Simulation summary

formula, space group, functional, density of states within about 0.4 eV of the Fermi energy [states/eV per atom]
Sn, P63/mmc, r²SCAN, 0.060